First-principles data

Ag2CdSiS3Se (Cm), As substituting for Se, 1 in 4 by LDA (remark: doubtful) → net spin magnetization integrated over the cell 0.459 μ_B, largest atomic spin magnetic moment 0.180 μ_B
BaSrPtSi (R3m), (11-20) surface, 6.4 Å film by r2SCAN+SOC (remark: doubtful: it includes the strain energy of another functional's geometry) → E_surf 0.63 J m-2
(0001)-oriented Mg2Ga surface (P6_3/mmc), t_film = 21.6 Å by vdW-DF2 → work function 3.78 eV
CdZn4SeTe4 (Cm), Ag substituting for Cd, 1 in 5 by HSE06 → substitution energy E_sub 1.81 eV